Computed values

formula  case  method  mean length of its O-Al bonds to the surface (before the kick) [Å]  Bader partial charge on the recoil oxygen atom before it is kicked [e]  average Bader charge on the bonded Al neighbours prior to recoil [e]
bare α-Al2O3(0001)  recoil ejection of O from the surface, kick along the outward normal to the O atom, which has 3 O-Al bonds to the surface and lies 0.14 Å below the highest atom, 1.37 nm² cell at 0 K  r2SCAN  1.79  -1.64  2.49